First-principles data

Calculations on an O atom (bonded to 4 Zn; 2.56 Å from the defect) at an O vacancy (charge +2; the missing O was bonded to 1 In, 1 Ga and 2 Zn; nearest metals Zn at 1.9 Å, Ga at 2.1 Å, Zn at 2.5 Å, In at 3.0 Å and Ga at 3.1 Å) in amorphous form of InGaZnO4 with DFT (r2SCAN) (remark: such values missed their lab check; a learned potential made the glass; the sign means little, as η is near 1) yield a ¹⁷O C_Q of -2.06 MHz and a quadrupolar asymmetry of 0.98.